{"compound": "YScGaN3", "space_group": "P3m1", "method": "SevenNet-l3i5 (machine-learned potential)", "remark": "without LO-TO splitting", "highest phonon wavenumber at q = 0 (without LO–TO splitting) [1/cm]": 612}
{"compound": "Ag2TaNbO6", "space_group": "R3", "method": "MACE-MPA-0 (machine-learned potential)", "remark": "without LO-TO splitting", "highest phonon wavenumber at q = 0 (without LO–TO splitting) [1/cm]": 868}
{"compound": "Sn2GeSi", "space_group": "P-4m2", "system": "(001) biaxial strain, ε = +0.5%", "method": "DFT-PBEsol", "remark": "without LO-TO splitting", "highest phonon wavenumber at q = 0 (without LO–TO splitting) [1/cm]": 329}
{"compound": "K4PtNiH4", "space_group": "P4/mmm", "system": "-3% strain applied along the [110] axis", "method": "DFT-PBEsol", "remark": "without LO-TO splitting", "highest phonon wavenumber at q = 0 (without LO–TO splitting) [1/cm]": 1980}
{"compound": "Ti3Al", "space_group": "P63/mmc", "system": "+2.4% shear strain between [0001] and [1-100]", "method": "DFT-r2SCAN", "remark": "without LO-TO splitting", "highest phonon wavenumber at q = 0 (without LO–TO splitting) [1/cm]": 323}
{"compound": "K2ClBr", "space_group": "R-3m", "system": "uniaxially strained by +3% along [11-20], zero transverse strain", "method": "vdW-DF-cx", "remark": "without LO-TO splitting", "highest phonon wavenumber at q = 0 (without LO–TO splitting) [1/cm]": 145}
{"compound": "TiSiC2", "space_group": "P63mc", "system": "(0001) biaxial strain, ε = -1%", "method": "DFT-PBEsol", "remark": "without LO-TO splitting", "highest phonon wavenumber at q = 0 (without LO–TO splitting) [1/cm]": 798}
{"compound": "CoAgTe4", "space_group": "P21/c", "method": "PET-OMat-S (machine-learned potential)", "remark": "without LO-TO splitting", "highest phonon wavenumber at q = 0 (without LO–TO splitting) [1/cm]": 208}
{"compound": "GaAlNP", "space_group": "P3m1", "system": "-3% strain applied along the [11-20] axis", "method": "MACE-MPA-0+D3(BJ) (machine-learned potential)", "remark": "without LO-TO splitting", "highest phonon wavenumber at q = 0 (without LO–TO splitting) [1/cm]": 606}
{"compound": "4H-Ge", "space_group": "P63/mmc", "system": "(10-10) biaxial strain, ε = +3%", "method": "DFT-PBEsol", "remark": "doubtful: the k-mesh, or the interpolation on it, may be too coarse; without LO-TO splitting", "highest phonon wavenumber at q = 0 (without LO–TO splitting) [1/cm]": 270, "measured": "unstrained Ge (diamond, Fd-3m): highest zone-centre phonon = 300.7 cm⁻¹ (single crystal, 298 K, Raman scattering)"}
{"compound": "W2MoSi6", "space_group": "C222", "system": "-1% uniaxial strain along [001]", "method": "MACE-MPA-0 (machine-learned potential)", "remark": "without LO-TO splitting", "highest phonon wavenumber at q = 0 (without LO–TO splitting) [1/cm]": 445}
{"compound": "GdGaO3", "space_group": "R-3c", "method": "SevenNet-0 (machine-learned potential)", "remark": "without LO-TO splitting", "highest phonon wavenumber at q = 0 (without LO–TO splitting) [1/cm]": 660}
{"compound": "antiperovskite Ca3PbO", "system": "-1% strain applied along the [110] axis", "method": "DFT-PBEsol", "remark": "without LO-TO splitting", "highest phonon wavenumber at q = 0 (without LO–TO splitting) [1/cm]": 294}
{"compound": "Zn2SeTe", "space_group": "R3m", "system": "uniaxially strained by +2% along [0001], zero transverse strain", "method": "DFT-PBEsol", "remark": "without LO-TO splitting", "highest phonon wavenumber at q = 0 (without LO–TO splitting) [1/cm]": 202}
{"compound": "In2SeS", "space_group": "P-6m2", "system": "(0001) biaxial strain, ε = +1%", "method": "PBE+D3(BJ)", "remark": "without LO-TO splitting", "highest phonon wavenumber at q = 0 (without LO–TO splitting) [1/cm]": 268}
{"compound": "CaF2-type PtAl2", "method": "MACE-MPA-0 (machine-learned potential)", "remark": "without LO-TO splitting", "highest phonon wavenumber at q = 0 (without LO–TO splitting) [1/cm]": 283}